Q: What does HSE06 on r2SCAN geometries give for an O atom (bonded to 1 In and 2 Ga; to 2 In and 2 Ga without the defect; 2.63 Å from the defect) at an O vacancy (charge +2; the missing O was bonded to 3 In; nearest metals In at 2.3 Å, In at 2.6 Å, In at 2.7 Å, Ga at 2.8 Å and Ga at 3.1 Å) in a-InGaZnO$_{4}$ (cooling rate 3 K/ps) (remark: such values missed their lab check; a learned potential made the glass)?
A: The quadrupole coupling C_Q of ¹⁷O is 4.39 MHz.